Calculated properties

DFT (r2SCAN) predicts that the N–N complex (N_i–N_i) in 4H-SiC (4H polytype, charge 0, C1 symmetry, local vibrational mode: the 2nd highest of 5 found about its light atoms, shared by the defect's N and N) has an isotope shift of the harmonic wavenumber (¹⁵N in place of ¹⁴N at both of the defect's N) of -25.4 cm-1.

DFT (r2SCAN) predicts that the vacancy–H complex (V_O–H_i) in ordered Hf0.5Zr0.5O2 [Pc] (polar orthorhombic phase, Hf and Zr in alternate (001) planes, charge -1, at a 4-fold site of O, C1 symmetry, local vibrational mode: the 2nd highest of 2) has an isotope shift of the harmonic wavenumber (D in place of the defect's H) of -311.1 cm-1 and a harmonic H/D wavenumber ratio (D in place of the defect's H) of 1.380.

DFT (r2SCAN) gives the C–Ge complex (C_Al–Ge_Al) in corundum (Al2O3) (charge +2, C3 symmetry, local vibrational mode: the highest of 2, 2-fold degenerate) (remark: its lab check passed, but had no case like this) an isotope shift of the harmonic wavenumber (¹³C in place of ¹²C at the defect's C) of -41.0 cm-1.

DFT (r2SCAN) gives interstitial F (F_i) in hexagonal GaN (charge +1, C1 symmetry, local vibrational mode: the 2nd highest of 2, in a phonon gap) (remark: its lab check passed, but had no case like this) an isotope shift of the harmonic wavenumber (¹⁵N in place of ¹⁴N at an N 1.52 Å from the defect's F) of -5.8 cm-1.

DFT (r2SCAN) gives the C–Mg complex (C_O–Mg_Si) in quartz (SiO2) [P3_221] (charge +1, C1 symmetry, local vibrational mode: the only one, mainly a stretch of O-C) (remark: its lab check passed, but had no case like this; may lie within the host's longitudinal optical band) an isotope shift of the harmonic wavenumber (¹³C in place of ¹²C at the defect's C) of -19.6 cm-1 and an isotope shift of the harmonic wavenumber (¹⁸O in place of ¹⁶O at an O 1.35 Å from the defect's C) of -23.4 cm-1.

DFT (r2SCAN) predicts that N on O's site next to interstitial H in Si2N2O [Cmc21] (charge 0, Cs symmetry, local vibrational mode: the highest of 2, mainly a stretch of N-H) has an isotope shift of the harmonic wavenumber (D in place of the defect's H) of -946.7 cm-1, a harmonic H/D wavenumber ratio (D in place of the defect's H) of 1.369 and an isotope shift of the harmonic wavenumber (¹⁵N in place of ¹⁴N at the defect's N) of -7.6 cm-1.

DFT (r2SCAN) predicts that the N–H complex (N_O–H_i) in rock-salt MgO (charge 0, C3v symmetry, local vibrational mode: the 2nd highest of 2, a bend or wag of H across its bond to N, 2-fold degenerate) has an isotope shift of the harmonic wavenumber (D in place of the defect's H) of -325.6 cm-1 and a harmonic H/D wavenumber ratio (D in place of the defect's H) of 1.372.

DFT (r2SCAN) gives the C–O complex (C_i–O_i) in diamond cubic Si [Fd-3m] (charge +1, Cs symmetry, local vibrational mode: the 3rd highest of 4) an isotope shift of the harmonic wavenumber (¹³C in place of ¹²C at the defect's C) of -0.8 cm-1 and an isotope shift of the harmonic wavenumber (¹⁸O in place of ¹⁶O at the defect's O) of -34.1 cm-1.

DFT (r2SCAN) gives interstitial C (C_i) in monoclinic Ga2O3 (charge 0, at a 3-fold site of O, C1 symmetry, local vibrational mode: the highest of 2, mainly a stretch of O-C) (remark: its lab check passed, but had no case like this) an isotope shift of the harmonic wavenumber (¹³C in place of ¹²C at the defect's C) of -33.8 cm-1 and an isotope shift of the harmonic wavenumber (¹⁸O in place of ¹⁶O at an O 1.25 Å from the defect's C) of -37.5 cm-1.

DFT (r2SCAN) gives the Be–H complex (Be_C–H_i) in C [Fd-3m] (charge -1, Cs symmetry, local vibrational mode: the highest of 3) an isotope shift of the harmonic wavenumber (D in place of the defect's H) of -761.9 cm-1 and a harmonic H/D wavenumber ratio (D in place of the defect's H) of 1.364.

DFT (r2SCAN) predicts that the N–H complex (N_O–H_i) in HfSiO4 [I4_1/amd] (charge 0, C1 symmetry, local vibrational mode: the 2nd highest of 3, a bend or wag of H across its bond to N) (remark: may lie within the host's longitudinal optical band) has an isotope shift of the harmonic wavenumber (¹⁵N in place of ¹⁴N at the defect's N) of -4.9 cm-1 and an isotope shift of the harmonic wavenumber (³⁰Si in place of ²⁸Si at a Si 1.70 Å from the defect's N) of -1.0 cm-1.

DFT (r2SCAN) gives the Si–Cu complex (Si_Hf–Cu_i) in baddeleyite-type HfO2 (charge +3, C1 symmetry, local vibrational mode: the only one, mainly a stretch of O-Si) (remark: its lab check passed, but had no case like this; may lie within the host's longitudinal optical band) an isotope shift of the harmonic wavenumber (³⁰Si in place of ²⁸Si at the defect's Si) of -7.5 cm-1 and an isotope shift of the harmonic wavenumber (¹⁸O in place of ¹⁶O at an O 1.66 Å from the defect's Si) of -29.0 cm-1.

DFT (r2SCAN) gives the C–H complex (C_Si–H_i) in β-Si3N4 (charge -1, Cs symmetry, local vibrational mode: the highest of 4 found about its light atoms, mainly a stretch of C-H) (remark: the defect has a further local mode, which wasn't calculated) an isotope shift of the harmonic wavenumber (D in place of the defect's H) of -799.6 cm-1, a harmonic H/D wavenumber ratio (D in place of the defect's H) of 1.359 and an isotope shift of the harmonic wavenumber (¹³C in place of ¹²C at the defect's C) of -8.9 cm-1.

DFT (r2SCAN) gives the N–vacancy complex (N_O–V_In) in cubic In2O3 (charge +4, C1 symmetry, local vibrational mode: the 6th highest of 6 found about its light atoms, mostly of atoms other than the defect's N) (remark: its lab check passed, but had no case like this; further local modes may be missing) an isotope shift of the harmonic wavenumber (¹⁵N in place of ¹⁴N at the defect's N) of -1.4 cm-1.

DFT (r2SCAN) predicts that the Si–H complex (Si_Zr–H_i) in monoclinic ZrO2 [P2_1/c] (charge +1, C1 symmetry, local vibrational mode: the 3rd highest of 6, mainly a stretch of O-Si) (remark: its lab check passed, but had no case like this) has an isotope shift of the harmonic wavenumber (³⁰Si in place of ²⁸Si at the defect's Si) of -10.7 cm-1 and an isotope shift of the harmonic wavenumber (¹⁸O in place of ¹⁶O at an O 1.62 Å from the defect's Si) of -22.3 cm-1.

DFT (r2SCAN) predicts that the H–H complex (H_i–H_i) in zinc-blende Si0.5Ge0.5 (an ordered alloy, charge 0, C2v symmetry, local vibrational mode: the 4th highest of 4, mainly a rattling of the whole H2 molecule) has an isotope shift of the harmonic wavenumber (D in place of H at both of the defect's H) of -183.5 cm-1 and a harmonic H/D wavenumber ratio (D in place of H at both of the defect's H) of 1.384.